First-principles data

| formula | space group | case | expt. | theory | remark | surface energy [J m-2] |
|---|---|---|---|---|---|---|
| 12R-Ba4ZrRu3O12 | - | (01-12) surface plane | - | DFT-r2SCAN | - | 1.01 |
| copper manganese telluride Cu4MnTe4 | C2/m | (0 0 1) surface plane | - | DFT-r2SCAN | - | 0.07 |
| wolframite-type ScNbO4 | P2/c | (1 1 -1) surface plane | - | DFT-r2SCAN | - | 1.06 |
| AgCu2SbS4 | Pmn21 | (2 1 0) surface plane | - | DFT-r2SCAN | - | 0.30 |
| titanium copper oxide Ti4CuO2 | Cmcm | (0 1 1) surface plane | - | DFT-r2SCAN | - | 2.01 |
| CsSn6Te8 | P-3 | (12-30) surface | - | r²SCAN+rVV10 | perhaps lowered by a distortion | 0.35 |
| intermetallic La2Pd4Cu3 | Cmce | (1 5 1) surface plane | - | DFT-r2SCAN | - | 1.22 |
| intermetallic CoBe2 | Fd-3m | (2 1 1) surface plane | - | DFT-r2SCAN | - | 2.73 |
| ilmenite CdTiO3 | - | (01-12) surface plane | - | r²SCAN+rVV10 | - | 1.26 |
| lead zirconium oxide PbZrO4 | I41/a | (0 0 1) surface plane | - | r²SCAN+rVV10 | - | 1.26 |
| ordered HgTe0.25Se0.75 | R3m | (10-11) surface plane | - | r²SCAN+rVV10 | - | 0.31 |
| AlICl2 | C2/m | (2 0 -1) surface plane | - | r²SCAN+rVV10 | - | 0.12 |
| bismuth indium tantalum oxide BiInTa2O8 | P-1 | (1 0 -1) surface plane | - | DFT-r2SCAN | - | 0.91 |
| tin tungsten oxide Sn3WO6 | P63 | (10-11) surface plane | - | r²SCAN+rVV10 | perhaps lowered by a distortion | 0.39 |
| D019 Fe3Sn | - | (11-20) surface plane | - | DFT-r2SCAN | - | 1.44 |
| Al2Te2O5(TeO3)2 | P1 | (0 1 1) surface plane | - | DFT-r2SCAN | may be polar | 0.40 |
| magnesium mercury tin arsenide MgHgSn2As4 | I-4 | (0 0 1) surface plane | - | r²SCAN+rVV10 | - | 0.73 |
| hexagonal WC | P-6m2 | (10-11) surface plane | WC (P-6m2): mean surface energy 2.8 J/m² | DFT-r2SCAN | - | 4.05 |
| AgF | Pm-3m | (221) surface | - | DFT-r2SCAN | - | 0.48 |
| strontium tantalum oxide Sr3Ta2O8 | C2/c | (1 1 -1) surface plane | - | DFT-r2SCAN | - | 0.62 |
| Ag5B3 | I4/mcm | (100) surface | - | DFT-r2SCAN | - | 0.48 |
| double perovskite Ca2ScTaO6 | - | (0 0 1) surface plane | - | DFT-r2SCAN | - | 1.36 |
| intermetallic La2Rh3Bi2 | Pmmn | (0 0 1) surface plane | - | r²SCAN+rVV10 | - | 0.51 |
| bismuth indium oxide Bi3InO6 | Cmc21 | (0 0 1) surface plane | - | DFT-r2SCAN | - | 0.48 |